Computed values

We ran ωB97X-D3(BJ) on the gas-phase addition Mo((CH3)3CN)2Cl2 + SiH4 → Mo((CH3)3CNH)((CH3)3CN)(SiH3)Cl2 and found that its Hirshfeld charge of Mo in the first reactant is 0.70 e, its R_H–Si (reacting bond in reactant 2) is 1.48 angstrom and its Mayer bond order of the reacting H-Si bond in the second reactant is 0.96.